r²SCAN predicts that interstitial S diffusion in orthorhombic IrSi in Pnma (S displacing Si from its site, rate-limiting saddle for in-plane diffusion in (100), 3 Si and 2 Ir neighbours, host Si pushed off ideal sites) has a shortest S-Si distance of 2.15 Å, a shortest S-Ir distance of 2.23 Å and a distance of S from the nearest ideal Si site (a vacated one) of 0.85 Å.